DFT results

C₁₉H₁₃N (C2/c)
functional: r2SCAN+rVV10
valence-band hole effective mass at an angle of 3° to a: 3.0 mₑ
effective hole mass parallel to b: 17 mₑ
effective hole mass along a direction tilted 3° from the normal to the a–b plane: 18 mₑ

YZrGa (I4/mmm)
functional: r2SCAN
site-averaged Y spin moment (incl. induced contributions): 0.20 Bohr magnetons
site-averaged Zr spin moment (incl. induced contributions): 0.21 Bohr magnetons